Calculated properties

Calculations on a Cl atom (no bond to the surface; accepting 3 H bonds from O) of reacted HCl (split into Cl (with no bond to the surface) and H (on O)) on hydroxylated α-Al2O3(0001), with 5.1 terminal OH and 5.1 bridging OH per nm² (coverage 0.73 per nm²) with r²SCAN ΔSCF on r²SCAN+rVV10 geometries (remark: not checked against measurements; other products may be lower) yield a Cl 2p3/2 binding energy minus that of Cl bonded to H in gaseous HCl of -3.01 eV, an initial-state contribution to the chlorine 2p3/2 chemical shift from chlorine bonded to hydrogen in HCl vapour of -0.97 eV and a Cl 2p3/2 BE shift due to final-state effects, referenced to Cl bound to H in HCl vapor of -2.04 eV.